Simulation summary

A Ga atom (bonded to 4 O; 2.50 Å from the defect) at an O vacancy (charge +2; the missing O was bonded to 1 Ga and 2 Zn; nearest metals Zn at 2.2 Å, Ga at 2.5 Å, Zn at 2.8 Å, Ga at 3.1 Å and Ga at 3.5 Å) in InGaZnO$_4$ in the amorphous phase was studied in r²SCAN (remark: such values missed their lab check; a learned potential made the glass), where its quadrupole coupling C_Q of ⁷¹Ga equals 22.4 MHz and its field-gradient asymmetry η equals 0.89.